TiAu<sub>5</sub> (#65) / PBEsol+DMFT / largest local d moment surviving at long times in the paramagnet 0.668 μ_B / largest instantaneous d-electron local moment 1.736 μ_B / mass enhancement m*/m 1.451
FeCoNi2 (P4/mmm) / AM05 / density of states N(E) averaged over approximately E<sub>F</sub> ± 0.4 eV 0.875 states/eV per atom / spin polarization ratio near the Fermi energy -44.26 % / largest single-site spin moment (m<sub>max</sub>) 2.634 μ_B
AlGaTe3 (Imm2), 1 + 1 superlattice / WC / hole effective mass m<sub>h</sub>* harmonically averaged over directions 0.291 mₑ
Ga<sub>4</sub>N<sub>2</sub>PAs (#38) / MS1 / R at 589 nm 26.71 % / 589 nm refractive index 3.093 / extinction coefficient at 589 nm 0.356 / 193 nm refractive index 2.424 / extinction coefficient at 193 nm 2.210
RbAuC<sub>2</sub> (#131) / AK13 / m<sub>e</sub>* 0.46 mₑ
TaTi (#164), 4 + 4 superlattice / hybrid DFT (HSE06) / computed band gap E<sub>g</sub> 0.00 eV
ordered Hf<sub>0.5</sub>Zr<sub>0.5</sub>In<sub>3</sub> (#107), 1 + 1 superlattice / TM / density of states N(E) averaged over approximately E<sub>F</sub> ± 0.4 eV 0.315 states/eV per atom
La<sub>4</sub>Pd<sub>4</sub>CuAg (#51), 2 + 2 superlattice / PET-OMat-S (machine-learned potential) / K<sub>0</sub> 59 GPa